First-principles data

Sr$_{3}$CaAu$_{2}$ [C2/m, monoclinic] by r²SCAN → product of resistivity and electron mean free path along the least favourable axis 41.2 ×10⁻¹⁶ Ω m², spin polarization P of the electric current 1 %
L10 AgAu [P4/mmm, tetragonal] by r²SCAN → spectral width of the hyperbolic regime 0.00 eV
chalcopyrite BeSnAs$_{2}$ [I$\bar{4}$2d, tetragonal], O$_\text{As}$ by HSE06 → trap level E$_{t}$ − E$_{v}$ (0/+1) 0.05 eV, trap depth E$_{c}$ − E$_{t}$ (0/+1) 1.29 eV, trap level E$_{t}$ − E$_{v}$ (−1/0) 0.12 eV, trap depth E$_{c}$ − E$_{t}$ (−1/0) 1.21 eV, trap level E$_{t}$ − E$_{v}$ (−2/−1) 1.03 eV, trap depth E$_{c}$ − E$_{t}$ (−2/−1) 0.31 eV
β-Cu2V2O7 [C2/c] by r²SCAN → square root of the per-axis mean-square displacement (MSD) of Cu at 298 K 0.092 Å, square root of the per-axis mean-square displacement (MSD) of V at 298 K 0.083 Å, square root of the per-axis mean-square displacement (MSD) of O at 298 K 0.119 Å
CdI2-type SiS$_{2}$ by r2SCAN+rVV10 → square root of the per-axis mean-square displacement (MSD) of Si at 298 K 0.085 Å, square root of the per-axis mean-square displacement (MSD) of S at 298 K 0.085 Å
TiAl(101) on YAlO3(010) (orthorhombic perovskite structure) by r2SCAN+rVV10 (remark: this method failed a lab check: a work of adhesion's change between two substrates) → interface separation energy 1.20 J/m², min(W$_{sep}$, 2γ_metal) 1.20 J/m², Young's contact angle 115 °
Sr2AuZnN [P21/m] by r²SCAN → electric field gradient V$_{zz}$ at Au 23.8 ×10²¹ V/m², EFG asymmetry parameter η at the Au site 0.84, modulus of the gold nuclear quadrupole coupling e²Qq/h 315 MHz, highest Au NQR frequency 175 MHz
Ba$_{3}$Sr$_{4}$O$_{7}$ [Immm, orthorhombic], Cl$_\text{O}$, Wyckoff 4j, x = 0.5, y = 0, z = 0.36 by r2SCAN with HSE06 band edges (remark: further charges may be stable) → trap level E$_{t}$ − E$_{v}$ (0/+1) 3.85 eV